{"formula": "HfZnPN", "sg": "R-3m", "xc": "r2SCAN", "Hf 5d electron count per atom (filled states)": 2.1, "centroid of the occupied Hf 5d PDOS (E_VBM = 0) [eV]": -4.66, "Zn 3d electron count per atom (filled states)": 10, "centroid of the occupied Zn 3d PDOS (E_VBM = 0) [eV]": -8.03, "P 3p electron count per atom (filled states)": 4.5, "centroid of the occupied P 3p PDOS (E_VBM = 0) [eV]": -3.61}
{"formula": "Fe2Ni9Zn", "sg": "No. 123", "xc": "r2SCAN", "Fe 3d electron count per atom (filled states)": 6.6, "centre of gravity of the occupied Fe 3d states with respect to the Fermi energy [eV]": -3.65, "Ni 3d electron count per atom (filled states)": 8.8, "centre of gravity of the occupied Ni 3d states with respect to the Fermi energy [eV]": -2.25, "Zn 3d electron count per atom (filled states)": 10, "centre of gravity of the occupied Zn 3d states with respect to the Fermi energy [eV]": -7.32}
{"formula": "ordered Mg0.5Zn0.5Ir2Ga", "sg": "No. 123", "xc": "r2SCAN", "Ga 4p electron count per atom (filled states)": 2.5, "centre of gravity of the occupied Ga 4p states with respect to the Fermi energy [eV]": -4.40}
{"formula": "Mn2VGe", "sg": "Fm-3m", "xc": "r2SCAN", "Ge 4p electron count per atom (filled states)": 3.5, "centre of gravity of the occupied Ge 4p states with respect to the Fermi energy [eV]": -4.39}
{"formula": "WOCl3 (tungsten oxytrichloride)", "sg": "No. 136", "xc": "r2SCAN+U+rVV10", "W 5d electron count per atom (filled states)": 3.5, "centroid of the occupied W 5d PDOS (E_VBM = 0) [eV]": -4.30, "O 2p electron count per atom (filled states)": 4.8, "centroid of the occupied O 2p PDOS (E_VBM = 0) [eV]": -4.66, "Cl 3p electron count per atom (filled states)": 5.3, "centroid of the occupied Cl 3p PDOS (E_VBM = 0) [eV]": -2.68}
{"formula": "La6Mg2CoRu", "sg": "Fm-3m", "xc": "r2SCAN", "La 5d electron count per atom (filled states)": 2.3, "centre of gravity of the occupied La 5d states with respect to the Fermi energy [eV]": -1.59, "La 4f electron count per atom (filled states)": 0.2, "centre of gravity of the occupied La 4f states with respect to the Fermi energy [eV]": -1.55, "Co 3d electron count per atom (filled states)": 7.9, "centre of gravity of the occupied Co 3d states with respect to the Fermi energy [eV]": -2.17}
{"formula": "Cs3Sb2Br9", "sg": "P-3m1", "xc": "r2SCAN+rVV10", "Cs 5p electron count per atom (filled states)": 6.0, "centroid of the occupied Cs 5p PDOS (E_VBM = 0) [eV]": -7.81, "Sb 5s electron count per atom (filled states)": 1.9, "centroid of the occupied Sb 5s PDOS (E_VBM = 0) [eV]": -7.98, "Sb 5p electron count per atom (filled states)": 2.2, "Br 4p electron count per atom (filled states)": 5.5}
{"formula": "weberite-type La3TaO7", "sg": "Cmcm", "xc": "r2SCAN", "O 2p electron count per atom (filled states)": 4.8, "centroid of the occupied O 2p PDOS (E_VBM = 0) [eV]": -1.70}